Calculated properties

NaPdH3 [Pm-3m]
functional: r2SCAN
coherence length ξ of the defect-free superconductor calculated with the r2SCAN functional: 5052 nm
λL (clean limit, r2SCAN): 33 nm
λ⟨ω²⟩ (r2SCAN): 5104 meV²
r2SCAN logarithmically averaged phonon energy ħω_log: 92.5 meV

SrSiH [R-3m]
functional: r2SCAN
coherence length ξ of the defect-free superconductor calculated with the r2SCAN functional: 1657 nm
λL (clean limit, r2SCAN): 112 nm
λ⟨ω²⟩ (r2SCAN): 624 meV²
Allen–Dynes logarithmic average frequency: 24.9 meV

HfZrTc2 [Fm-3m]
functional: r2SCAN
coherence length ξ of the defect-free superconductor calculated with the r2SCAN functional: 2554 nm
λL (clean limit, r2SCAN): 32 nm
λ⟨ω²⟩ (r2SCAN): 142 meV²
Allen–Dynes logarithmic average frequency: 17.6 meV

H3Y2 [P42/mcm, No. 132]
functional: r2SCAN
coherence length ξ of the defect-free superconductor calculated with the r2SCAN functional: 952 nm
λL (clean limit, r2SCAN): 80 nm
λ⟨ω²⟩ (r2SCAN): 1489 meV²
r2SCAN logarithmically averaged phonon energy ħω_log: 23.7 meV
pair-breaking current density in the absence of defects: 2 MA/cm²